We ran WC on a (11-20)-oriented hexagonal ordered Hf₀.₅Zr₀.₅B₂ surface (P6/mmm, #191) (slab thickness = 4.7 Å) (remark: doubtful: it includes the strain energy of another functional's geometry) and found that its E_surf is 3.7 J m⁻².
When a (100)-oriented orthorhombic MgRuGa surface (Amm2, #38) (slab thickness = 14.7 Å) is calculated with PBEsol, the electron work function is 4.2 eV.
We ran PBEsol on aluminum incorporated on the manganese sublattice in ilmenite-type NaMnCl₃ (1 of 6 replaced) and found that its theoretical max. energy gap near EF is 1.734 eV and its theoretical occupied-unoccupied gap is 0.000 eV.
We ran HSE06 on O substituting for N (site 2 of 4) in MgAl6HfN8 (C2/m) (1 in 16) and found that its theoretical max. energy gap near EF is 1.992 eV and its theoretical occupied-unoccupied gap is 0.000 eV.
We ran HSE06 on a (11-20)-oriented hexagonal KZnSb surface (P6₃/mmc, #194) (slab thickness = 4.5 Å) and found that its ionization potential is 4.0 eV.
When a (110)-oriented tetragonal Pd₈Sn surface (I4/mmm, #139) (slab thickness = 11.7 Å) is calculated with r2SCAN, the E_surf is 1.7 J m⁻².
We ran MS0 on oxygen incorporated on the sulfur sublattice in a sheet of BiSF (O doping level: 8.33%) (remark: doubtful) and found that its ionization potential is 7.2 eV.
We ran PBEsol on a neutral copper-on-indium antisite defect in trigonal La₃Pd₂CuIn₃ (P31m, #157) (27-atom supercell, referenced to the pure elements) and found that its E_f is 1.2 eV.